Crystal; Symmetry; System; Theory; Remark; Result
β-Si3N4; -; oxygen–carbon complex (O_N–C_Si), charge 0, spin 1/2, on the N site with 3 Si at a mean 1.73 Å, about Cs symmetry, nucleus: N with 1 C at 1.46 Å and 2 Si at 1.76 to 1.78 Å, 1.46 Å from the atom with the most spin, mean of 2 alike; PBEsol on HSE06 geometries; the sign means little, as η is near 1; quadrupole coupling eQVzz/h of ¹⁴N -3.26 MHz
GaN; -; hydrogen–vacancy complex (H_i–V_Ga), charge 0, spin 1, about Cs symmetry, nucleus: N with 3 Ga at 1.88 to 1.89 Å, 3.41 Å from the atom with the most spin; r²SCAN on HSE06 geometries; -; "quadrupole coupling eQVzz/h of ¹⁴N -0.58 MHz; net spin on the atom (in its Voronoi cell) 0.186 electrons"
AlN; -; aluminum vacancy, charge -1, spin 1, about Cs symmetry, nucleus: N with 4 Al at 1.88 to 1.90 Å, 2.91 Å from the atom with the most spin, mean of 2 alike; r²SCAN on HSE06 geometries; -; "quadrupole coupling eQVzz/h of ¹⁴N -0.06 MHz; net spin on the atom (in its Voronoi cell) 0.037 electrons"
h-BN; -; boron vacancy, at the measured lattice, charge -2, spin 1/2, about Cs symmetry, nucleus: N with 2 B at 1.39 to 1.40 Å, with the most spin, mean of 2 alike; r²SCAN on HSE06 geometries; the sign means little, as η is near 1; quadrupole coupling eQVzz/h of ¹⁴N -0.77 MHz
α-quartz SiO2; -; phosphorus–nitrogen complex (P_Si–N_O), charge +1, spin 1/2, about C1 symmetry, nucleus: N with 1 P at 1.62 Å and 1 Si at 1.75 Å, part of the defect and with the most spin; hybrid DFT (HSE06); the sign means little, as η is near 1; "quadrupole coupling eQVzz/h of ¹⁴N 5.20 MHz; field-gradient asymmetry η 0.95"
Si; -; nitrogen–gold complex (N_Si–Au_Si), charge -1, spin 1/2, about Cs symmetry, nucleus: N with 3 Si at 1.84 Å, part of the defect, 3.07 Å from the atom with the most spin; r²SCAN on HSE06 geometries; -; "quadrupole coupling eQVzz/h of ¹⁴N -3.12 MHz; net spin on the atom (in its Voronoi cell) 0.007 electrons"
wurtzite ZnO; P63mc; Cu on Zn's site next to N on O's site, charge 0, spin 1, about C1 symmetry, nucleus: N with 1 Cu at 1.82 Å and 3 Zn at 1.96 to 2.06 Å, part of the defect, 1.82 Å from the atom with the most spin; r²SCAN on HSE06 geometries; -; "quadrupole coupling eQVzz/h of ¹⁴N 1.87 MHz; net spin on the atom (in its Voronoi cell) 0.669 electrons"
monoclinic HfO2; P21/c; N on O's site next to N on O's site, charge +3, spin 1/2, on the O site with 3 Hf at a mean 2.08 Å and the O site with 3 Hf at a mean 2.08 Å, about C1 symmetry, nucleus: N with 1 N at 1.18 Å and 3 Hf at 2.33 to 2.84 Å, part of the defect and with the most spin, mean of 2 alike; r²SCAN on HSE06 geometries; -; "quadrupole coupling eQVzz/h of ¹⁴N 3.89 MHz; net spin on the atom (in its Voronoi cell) 0.388 electrons"
bixbyite In2O3; Ia-3; N on O's site next to N on O's site, charge +1, spin 1/2, about C2 symmetry, nucleus: N with 1 N at 1.40 Å and 3 In at 2.22 to 2.30 Å, part of the defect and with the most spin, mean of 2 alike; r²SCAN on HSE06 geometries; -; "quadrupole coupling eQVzz/h of ¹⁴N -3.87 MHz; net spin on the atom (in its Voronoi cell) 0.436 electrons"
sinoite (Si2N2O); -; vacancy–fluorine complex (V_Si–F_O), charge -2, spin 1/2, about C1 symmetry, nucleus: N with 2 Si at 1.62 Å, 3.11 Å from the atom with the most spin; PBEsol on HSE06 geometries; the sign means little, as η is near 1; quadrupole coupling eQVzz/h of ¹⁴N -1.02 MHz